Q: What does r²SCAN give for a Zn atom (with a share of the trapped electrons; neighbours O at 1.91 and 1.93 Å; nearest metal In at 2.62 Å; 4.95 Å from the defect) at interstitial H (charge -1; as a hydroxyl; nearest metals In at 2.6 Å, Zn at 2.6 Å, Ga at 2.7 Å, Ga at 2.8 Å and In at 3.0 Å) in amorphous InGaZnO4 (remark: such values missed their lab check; a learned potential made the glass; metals trap two of the electrons, and in HSE06 such forms are almost never as stable as charge +1; includes a lasting rearrangement of the glass)?
A: The QCC C_Q for Zn-67 is 40.6 MHz and the asymmetry parameter of the nuclear quadrupole interaction is 0.14.

Task: estimate the LDA + Landauer transport result for Co at the Σ11 (332) symmetric tilt boundary about [11̄0] in fcc Cu (substituting for Cu, 3.34 solute atoms per nm²) (remark: the same calculation in r2SCAN missed its lab check on pure metals' clean boundaries; the solute hardly binds there; the solute's site lies off the boundary plane; what a magnetic solute adds depends strongly on the functional; may not be converged).
Answer: change in specific resistance relative to the clean grain boundary 0.14 fΩ m², area-specific resistance 0.318 fΩ m², electron reflection coefficient R (mean) 26.3 % and Landauer conductance per unit area 0.8280 ×10¹⁵ S/m²

Task: estimate the PBEsol ΔSCF on r²SCAN+rVV10 geometries result for an N atom (in C8H26N4Zr; bonded to 2 C and Zr; one of 2 alike) of reacted Zr(NMe2)4 (turned into C8H26N4Zr (with H2 from the slab, on O)) on (101) surface of α-cristobalite SiO₂ with a single-silanol density of 4.9 nm⁻² (coverage 0.61 per nm²) (remark: not checked against measurements; other products may be lower).
Answer: N 1s core-electron binding energy shift (ΔCEBE) from N attached to 2 C and one Zr in gaseous Zr(N(CH3)2)4 0.55 eV

Task: estimate the HSE06 on r²SCAN geometries result for an O vacancy (charge +1; the missing O was bonded to 3 Ga; nearest metals Ga at 1.7 Å, Ga at 1.9 Å, Ga at 2.2 Å, Ga at 3.4 Å and Ga at 3.5 Å) in amorphous InGaO_x (In/Ga = 1/5) (remark: not checked against measurements; a learned potential made the glass; this form is never the stable one in HSE06).
Answer: standard deviation of the full EPR spectrum due to In, Ga and H hyperfine splittings 64.8 mT, overall ESR hyperfine broadening from In, Ga and H nuclei (standard deviation σ, single dominant nucleus excluded) 39.3 mT and spin participation number divided by the number of atoms in the cell (N ≈ 180) 0.038

Q: What does PBEsol ΔSCF on r²SCAN+rVV10 geometries give for a Si atom (in Cl3Si; bonded to 3 Cl, and to Si of the surface) of the adsorbed product of the step Si-H* + SiCl4 → Si-SiCl3* + HCl on dimerized Si(100) (2×1) with a monolayer of H, one on each dimer atom (coverage 0.85 per nm²) (remark: its lab check passed, but had no case like this; the product may have lower forms)?
A: The Si 2p3/2 binding energy (referenced to the vacuum level of the adsorbate-free surface, calibrated to one measured line) is 106.85 eV and the Si 2p3/2 core-level shift with respect to the substrate line is 2.86 eV.

Q: What does HSE06 ΔSCF give for an O atom (bonded to 2 Si at 1.59 to 1.65 Å with an angle of 163°; 1.6 Å from the defect's centre; 0.4 Å into the amorphous SiO2 from the interface) at a Si dangling bond (backed by one Ge, one O and one Si) (charge +1; 1.0 Å into the Si0.5Ge0.5 from the interface) in a stack of Si₀.₅Ge₀.₅(001)/SiO₂ heterostructure with the Si₀.₅Ge₀.₅ epitaxially strained to Si (remark: atoms' shifts narrowly missed their lab check; one small model of the interface; the alloy is an ordered stand-in)?
A: The O 1s core-level shift (CLS) referenced to the same atom in the defect-free cell is 0.85 eV.

Task: estimate the optB88-vdW//r²SCAN+rVV10 result for the reaction [C4H9S]* + Hf(MeCp)2Me(OMe) → Me* + [C4H9S]Hf(MeCp)2(OMe) (Hf(MeCp)2Me(OMe) = methoxo(methyl)bis(methylcyclopentadienyl)hafnium) at a full inhibitor layer of butanethiol (bound by BuSH → C4H9S* + ½ H2; 5.7 per nm²) on clean Ru(0001) (1.57 nm² cell) (remark: not checked against measurements; an inhibitor lifts off the surface, over an unknown barrier; from a constrained structure, not a true saddle).
Answer: ΔE‡ relative to the separated reactants 6.03 eV and ETS − EIS, with the adsorbed state as initial state (IS) 6.86 eV

Task: estimate the PBE0-D3(BJ)//ωB97X-D3(BJ) result for gaseous HNO3 (name: nitric acid) (remark: not checked against measurements).
Answer: adiabatic IE to a weakly bound cationic complex of fragments 11.25 eV, adiabatic electron affinity (anion strongly elongated) 0.79 eV and vertical detachment energy (VDE) of the highly stretched anion 2.98 eV

Task: estimate the rev-vdW-DF2 result for the MoO(C₂H₅)F₃/Mo(110) adsorption system (remark: some starts fell apart, so it may be short-lived).
Answer: total net Bader charge summed over the adsorbate atoms -1.83 e, work function change upon adsorption at one adsorbate per 1.12 nm² 0.02 eV and maximum harmonic vibrational wavenumber of the adsorbate 2995 1/cm

Q: What does r²SCAN give for a substitutional nitrogen impurity (N_O) in amorphous In-Ga-Zn-O of composition In:Ga:Zn = 3:2:1 (charge +1, as N bonded to an O, with O bonded to Zn at 2.00 Å, Ga at 2.01 Å, and N bonded to Ga at 2.01 Å, Zn at 2.03 Å, In at 2.20 Å) (remark: a learned potential made the glass)?
A: The R_O-N is 1.555 Å, the highest local vibrational mode frequency of the defect (harmonic, frozen host) is 723 1/cm, the Bader charge q_Bader of that O is -0.89 e and the Bader charge q_Bader of that N is -0.91 e.

Task: estimate the optB88-vdW//rev-vdW-DF2 result for CH₄* → CH₃* + H* on the Si-terminated tetragonal WSi₂(112) surface (remark: not checked against measurements).
Answer: energy of reaction with all species adsorbed separately -0.86 eV

Q: What does HSE give for Au_Al in aluminium nitride (in its lowest form at each charge) (remark: not checked against measurements)?
A: The lowest eigenvalue of the elastic dipole tensor in charge state -2, with the Fermi level at the VBM (positive for lattice expansion) is 4.7 eV, the middle of the three eigenvalues of the elastic dipole P, charge state q = -2, Fermi level pinned at the VBM, P > 0 for expansion is 21.9 eV and the highest elastic dipole principal value for the defect with charge -2, Fermi level at the top of the valence band (expansion positive) is 21.9 eV.